{"formula": "Co₅Mn", "sg": "P4/mmm, No. 123", "case": "(110)-oriented surface, 6.9 Å slab", "xc": "HSE03", "net magnetization [Bohr magnetons per atom]": 2.23}
{"formula": "FeTaTe₂", "sg": "P3m1, No. 156", "xc": "DFT (LDA)", "net magnetization [Bohr magnetons per atom]": 0.10}
{"formula": "Pt₂Co", "sg": "I4₁/amd, No. 141", "xc": "PBEsol+SOC", "net magnetization [Bohr magnetons per atom]": 0.84}
{"formula": "gadolinium monobismuthide (GdBi)", "sg": "Fm-3m, No. 225", "case": "(001)-oriented surface, 12.6 Å slab", "xc": "DFT-HSE06", "net magnetization [Bohr magnetons per atom]": 3.51}
{"formula": "MnSrSb₂", "sg": "P4/nmm, No. 129", "case": "(101)-oriented surface, 4.1 Å slab", "xc": "DFT-PBEsol", "remark": "not the ground state", "net magnetization [Bohr magnetons per atom]": 0.91}
{"formula": "AgFe₂S₃", "case": "(001)-cut slab, ~11 Å thick, outermost S replaced by Te", "xc": "DFT-r2SCAN", "remark": "doubtful", "net magnetization [Bohr magnetons per atom]": 0.50}
{"formula": "Ni₅Co", "sg": "Cmmm, No. 65", "case": "(010)-oriented surface, 10.4 Å slab", "xc": "DFT-HSE06", "remark": "doubtful: the run may have ended in a false, metastable or unconverged electronic or spin state", "net magnetization [Bohr magnetons per atom]": 0.99}
{"formula": "Al₂Fe₆B", "sg": "P-62m, No. 189", "xc": "DFT-PBEsol", "net magnetization [Bohr magnetons per atom]": 1.33}
{"formula": "CaCu3Si2Ge2O12", "sg": "C2/m", "xc": "DFT-PBEsol", "net magnetization [Bohr magnetons per atom]": 0.15}
{"formula": "FePt2Ga", "sg": "I4/mmm", "case": "(100) surface, 5.8 Å film", "xc": "DFT-HSE06", "remark": "doubtful: the cells may be in different spin or electronic states, so their differences needn't come from the stated change", "net magnetization [Bohr magnetons per atom]": 0.97}
{"formula": "LiFeSi2O6", "sg": "C2/c", "case": "(110) surface, 12.6 Å film", "xc": "DFT-PBEsol", "remark": "not the ground state", "net magnetization [Bohr magnetons per atom]": 0.50}
{"formula": "Fe2Co2Ni", "sg": "R3m", "case": "(11-20) surface, 6.2 Å film", "xc": "DFT-HSE06", "net magnetization [Bohr magnetons per atom]": 2.21}
{"formula": "Pt₂CoRh₆", "case": "(100)-cut slab, about 11 Å thick, orientation given in the ordered crystal's axes, with ruthenium in place of the outermost rhodium", "xc": "DFT-r2SCAN", "net magnetization [Bohr magnetons per atom]": 0.73}
{"formula": "AlCu₃Co", "sg": "I4mm, No. 107", "xc": "DFT-r2SCAN", "net magnetization [Bohr magnetons per atom]": 0.38}
{"formula": "Mn₂PrGe₂", "sg": "I4/mmm, No. 139", "xc": "DFT-PBEsol", "remark": "doubtful", "net magnetization [Bohr magnetons per atom]": 1.08, "measured": "saturation moment per atom = 1.18 μB (single crystal, 0 K, magnetization)"}
{"formula": "Pt₂CoFe", "sg": "Cm, No. 8", "case": "(010)-oriented surface, 4.0 Å slab", "xc": "DFT-PBEsol", "net magnetization [Bohr magnetons per atom]": 1.51}